DFT results

We ran LAK on r²SCAN geometries on an O atom (bonded to 2 In and 1 Ga; 3.36 Å from the defect) (the lower in coupling of 2 such) at interstitial H (charge +1; as a hydroxyl; nearest metals Zn at 2.4 Å, Zn at 2.4 Å, In at 2.5 Å, Ga at 2.6 Å and Ga at 2.9 Å) in amorphous InGaZnO4 cooled from the melt at 3 K/ps (remark: such values missed their lab check; a learned potential made the glass; includes a lasting rearrangement of the glass) and found that its NQCC C_Q for ¹⁷O is 3.80 MHz.
When an O atom (bonded to 2 In and 2 Zn; 2.79 Å from the defect) at an O vacancy (charge 0; the missing O was bonded to 2 In and 2 Zn; nearest metals In at 1.7 Å, In at 2.2 Å, Zn at 2.2 Å, Zn at 2.6 Å and In at 3.4 Å) in amorphous multicomponent oxide with In, Ga and Zn cations in a mole ratio of 4:2:3 is calculated with DFT-r2SCAN (remark: such values missed their lab check; a learned potential made the glass), the NQCC C_Q for ¹⁷O is 3.16 MHz and the electric-field-gradient (EFG) asymmetry η is 0.25.
We ran HSE06 on r²SCAN geometries on an O atom (bonded to 3 In and 1 Ga; 2.86 Å from the defect) at an O vacancy holding one H (charge -1; as H on metal; the missing O was bonded to 3 Ga; nearest metals In at 1.6 Å, Zn at 1.7 Å, In at 2.6 Å, Ga at 2.7 Å and Zn at 3.9 Å) in amorphous multicomponent oxide with In, Ga and Zn cations in a mole ratio of 1:2:1 (remark: such values missed their lab check; a learned potential made the glass; metals trap two of the electrons, and in HSE06 such forms are almost never as stable as charge +1; the sign means little, as η is near 1) and found that its NQCC C_Q for ¹⁷O is -2.57 MHz.
We ran r²SCAN with semicore states on an O atom (bonded to 3 In and 1 Zn at 2.10 to 2.27 Å) in amorphous In-Ga-Zn oxide (In:Ga:Zn = 3:1:1) (defect-free, quenched sample 3) (remark: such values missed their lab check; a learned potential made the glass) and found that its NQCC C_Q for ¹⁷O is -2.58 MHz.
We ran LAK on r²SCAN geometries on an O atom (bonded to 1 In, 1 Ga and 1 Zn; 2.53 Å from the defect) at interstitial H (charge -1; as a hydroxyl; nearest metals Ga at 2.5 Å, Ga at 2.6 Å, In at 2.8 Å, Ga at 3.1 Å and Ga at 3.1 Å) in amorphous multicomponent oxide with In, Ga and Zn cations in a mole ratio of 2:1:1 (remark: such values missed their lab check; a learned potential made the glass; it may ionize in a larger cell; metals trap two of the electrons, and in HSE06 such forms are almost never as stable as charge +1; includes a lasting rearrangement of the glass) and found that its NQCC C_Q for ¹⁷O is 4.44 MHz.
When an O atom (bonded to 1 In and 3 Zn; 2.73 Å from the defect) at interstitial H (charge -1; as H on metal; nearest metals Zn at 1.6 Å, In at 2.3 Å, In at 2.5 Å, Zn at 2.8 Å and In at 3.1 Å) in amorphous In-Zn oxide (In:Zn = 1:2) is calculated with LAK on r²SCAN geometries (remark: such values missed their lab check; a learned potential made the glass; the structure isn't a minimum in HSE06; usually not the lowest form at this charge; includes a lasting rearrangement of the glass; the sign means little, as η is near 1), the NQCC C_Q for ¹⁷O is 1.76 MHz.
We ran HSE06 on r²SCAN geometries on an O atom (bonded to 2 In and 2 Zn; 3.65 Å from the defect) at interstitial H (charge -1; as a hydroxyl; nearest metals Zn at 2.6 Å, In at 2.7 Å, In at 2.8 Å, Zn at 2.9 Å and Zn at 2.9 Å) in amorphous In-Zn oxide (In:Zn = 1:3) (remark: such values missed their lab check; a learned potential made the glass; it may ionize in a larger cell; metals trap two of the electrons, and in HSE06 such forms are almost never as stable as charge +1) and found that its NQCC C_Q for ¹⁷O is 4.18 MHz.
We ran DFT-r2SCAN on an O atom (bonded to 3 In and 1 Zn; 2.48 Å from the defect) at an O vacancy holding two H (charge 0; as two H on metals; the missing O was bonded to 4 In; nearest metals In at 2.1 Å, In at 2.1 Å, In at 2.3 Å, In at 2.5 Å and In at 3.5 Å) in amorphous In-Zn oxide (In:Zn = 1:1) (remark: such values missed their lab check; a learned potential made the glass; includes a lasting rearrangement of the glass) and found that its NQCC C_Q for ¹⁷O is 1.63 MHz and its electric-field-gradient (EFG) asymmetry η is 0.46.
When an O atom (bonded to 1 In and 2 Ga; 2.75 Å from the defect) at an O vacancy (charge 0; the missing O was bonded to 2 In and 2 Ga; nearest metals Ga at 1.5 Å, In at 1.9 Å, In at 2.3 Å, Ga at 2.5 Å and Ga at 3.4 Å) in amorphous In-Ga oxide (In:Ga = 1:2) is calculated with DFT-r2SCAN (remark: such values missed their lab check; a learned potential made the glass), the NQCC C_Q for ¹⁷O is 5.65 MHz and the electric-field-gradient (EFG) asymmetry η is 0.23.
We ran DFT-r2SCAN on an O atom (bonded to 3 In and 1 Zn; 3.89 Å from the defect) at interstitial H (charge -1; as a hydroxyl; nearest metals Zn at 2.3 Å, Zn at 2.4 Å, In at 2.5 Å, Zn at 2.8 Å and Zn at 3.1 Å) in amorphous In-Ga-Zn oxide (In:Ga:Zn = 1:1:2) (remark: such values missed their lab check; a learned potential made the glass; metals trap two of the electrons, and in HSE06 such forms are almost never as stable as charge +1) and found that its NQCC C_Q for ¹⁷O is -2.83 MHz and its electric-field-gradient (EFG) asymmetry η is 0.36.
When an O atom (bonded to 3 In and 1 Zn; 2.82 Å from the defect) at interstitial H (charge -1; as a hydroxyl; nearest metals Zn at 2.3 Å, Ga at 2.4 Å, In at 2.6 Å, In at 2.6 Å and In at 2.9 Å) in amorphous In-Ga-Zn oxide (In:Ga:Zn = 10:1:1) is calculated with LAK on r²SCAN geometries (remark: such values missed their lab check; a learned potential made the glass; it may ionize in a larger cell; metals trap two of the electrons, and in HSE06 such forms are almost never as stable as charge +1; includes a lasting rearrangement of the glass), the NQCC C_Q for ¹⁷O is 2.36 MHz.
We ran DFT-r2SCAN on an O atom (bonded to 3 In and 1 Ga at 1.87 to 2.30 Å) in a-In-Ga-O (cation ratio In:Ga = 1:1) (pristine, quenched model 1) (remark: such values missed their lab check; a learned potential made the glass) and found that its NQCC C_Q for ¹⁷O is -1.78 MHz and its electric-field-gradient (EFG) asymmetry η is 0.87.
When an O atom (bonded to 1 In and 2 Ga; 2.89 Å from the defect) at an O vacancy holding one H (charge -1; as H on metal; the missing O was bonded to 3 Ga; nearest metals Ga at 1.4 Å, In at 2.1 Å, Zn at 2.4 Å, Ga at 3.3 Å and Ga at 3.4 Å) in amorphous multicomponent oxide with In, Ga and Zn cations in a mole ratio of 1:3:2 is calculated with HSE06 on r²SCAN geometries (remark: such values missed their lab check; a learned potential made the glass; metals trap two of the electrons, and in HSE06 such forms are almost never as stable as charge +1), the NQCC C_Q for ¹⁷O is -5.70 MHz.
We ran DFT-r2SCAN on an O atom (bonded to 1 In and 3 Zn; 3.58 Å from the defect) at an O vacancy (charge +2; the missing O was bonded to 1 In and 3 Zn; nearest metals In at 1.6 Å, Zn at 2.5 Å, Zn at 2.5 Å, Zn at 2.7 Å and Ga at 3.0 Å) in amorphous In-Ga-Zn oxide (In:Ga:Zn = 1:1:4) (remark: such values missed their lab check; a learned potential made the glass) and found that its NQCC C_Q for ¹⁷O is -2.90 MHz and its electric-field-gradient (EFG) asymmetry η is 0.45.
When an O atom (bonded to 3 In at 2.02 to 2.11 Å) in amorphous multicomponent oxide with In, Ga and Zn cations in a mole ratio of 5:1:3 (pristine, quenched model 2) is calculated with LAK on r²SCAN geometries (remark: such values missed their lab check; a learned potential made the glass), the NQCC C_Q for ¹⁷O is 3.92 MHz.
When an O atom (bonded to 1 Ga and 2 Zn at 1.82 to 1.92 Å) in a-Ga-Zn-O (cation ratio Ga:Zn = 1:2) (pristine, quenched model 1) is calculated with r²SCAN with semicore states (remark: such values missed their lab check; a learned potential made the glass), the NQCC C_Q for ¹⁷O is 4.99 MHz.
We ran HSE06 on r²SCAN geometries on an O atom (bonded to 2 In and 1 Zn; 3.07 Å from the defect) at an O vacancy holding one H (charge -1; as H on metal; the missing O was bonded to 4 In; nearest metals Ga at 1.7 Å, In at 1.7 Å, In at 1.8 Å, In at 3.2 Å and Zn at 3.6 Å) in amorphous multicomponent oxide with In, Ga and Zn cations in a mole ratio of 4:1:1 (remark: such values missed their lab check; a learned potential made the glass; it may ionize in a larger cell; metals trap two of the electrons, and in HSE06 such forms are almost never as stable as charge +1) and found that its NQCC C_Q for ¹⁷O is 5.03 MHz.
We ran LAK on r²SCAN geometries on an O atom (bonded to 3 Ga; 2.78 Å from the defect) (the higher in coupling of 2 such) at an O vacancy holding one H (charge +1; as H on metal; the missing O was bonded to 2 Ga and 1 Zn; nearest metals Ga at 1.9 Å, Ga at 2.0 Å, Ga at 3.2 Å, Ga at 3.3 Å and Zn at 3.5 Å) in a-Ga-Zn-O (cation ratio Ga:Zn = 5:1) (remark: such values missed their lab check; a learned potential made the glass; the sign means little, as η is near 1) and found that its NQCC C_Q for ¹⁷O is 4.37 MHz.
When an O atom (bonded to 3 In; 3.31 Å from the defect) at interstitial H (charge -1; as a hydroxyl; nearest metals In at 2.6 Å, In at 2.8 Å, In at 2.9 Å, Ga at 3.0 Å and In at 3.1 Å) in amorphous In-Ga-Zn oxide (In:Ga:Zn = 2:2:1) is calculated with HSE06 on r²SCAN geometries (remark: such values missed their lab check; a learned potential made the glass; the structure isn't a minimum in HSE06; metals trap two of the electrons, and in HSE06 such forms are almost never as stable as charge +1; includes a lasting rearrangement of the glass), the NQCC C_Q for ¹⁷O is 7.08 MHz.
We ran LAK on r²SCAN geometries on an O atom (bonded to 3 In; 3.22 Å from the defect) at an O vacancy (charge 0; the missing O was bonded to 1 In and 2 Ga; nearest metals Ga at 1.2 Å, In at 1.9 Å, Ga at 2.1 Å, Ga at 3.3 Å and Zn at 3.4 Å) in amorphous multicomponent oxide with In, Ga and Zn cations in a mole ratio of 2:1:2 (remark: such values missed their lab check; a learned potential made the glass; it may ionize in a larger cell) and found that its NQCC C_Q for ¹⁷O is 4.28 MHz.